According to r2SCAN meta-GGA, RbMnAtO6 in No. 149 has an O 2p PDOS per atom integrated over occupied states of 4.8 and a barycentre of the filled part of the O 2p band referenced to the valence band edge Ev of -2.14 eV.

At the r2SCAN meta-GGA level, CeP2 in Cc shows a Ce 5d PDOS per atom integrated over occupied states of 2.0, a barycentre of the filled part of the Ce 5d band referenced to the valence band edge Ev of -3.63 eV, a Ce 4f PDOS per atom integrated over occupied states of 1.2, a barycentre of the filled part of the Ce 4f band referenced to the valence band edge Ev of -0.43 eV, a P 3p PDOS per atom integrated over occupied states of 3.5 and a barycentre of the filled part of the P 3p band referenced to the valence band edge Ev of -3.45 eV.

At the r²SCAN+rVV10 level, C16H16N2S2 in No. 2 shows a C 2p PDOS per atom integrated over occupied states of 2.8, a barycentre of the filled part of the C 2p band referenced to the valence band edge Ev of -5.02 eV, a H 1s PDOS per atom integrated over occupied states of 0.7, a barycentre of the filled part of the H 1s band referenced to the valence band edge Ev of -5.99 eV, a N 2p PDOS per atom integrated over occupied states of 3.5 and a barycentre of the filled part of the N 2p band referenced to the valence band edge Ev of -5.93 eV.

At the r2SCAN meta-GGA level, scandium cobalt platinum carbide (Sc2CoPtC) in No. 123 shows a Sc 3d PDOS per atom integrated over occupied states of 1.8, a centroid of the occupied Sc 3d PDOS (EF = 0) of -2.75 eV, a Co 3d PDOS per atom integrated over occupied states of 7.6, a centroid of the occupied Co 3d PDOS (EF = 0) of -2.62 eV, a Pt 5d PDOS per atom integrated over occupied states of 9.1 and a centroid of the occupied Pt 5d PDOS (EF = 0) of -3.38 eV.